Computed values

At the HISS level, Mg on Ga's site with added H near the interface of Si3N4 on the polar faces of GaN (3.2 Å deep in GaN, interface 1, Ga-face (0001) GaN/Si$_3$N$_4$) (remark: one site in one model; shallow levels aren't counted; its depth differs with its charge) shows a stable charge state across the GaN band gap of 0.00 e. According to HSE06, the Mg_Ga substitutional defect near the SiO$_2$/GaN interface, polar-face model (3.5 Å deep in GaN, interface 1, Ga-face (0001) GaN/SiO$_2$) (remark: one site in one model; shallow levels aren't counted) has a stable charge state across the GaN band gap of -1 e.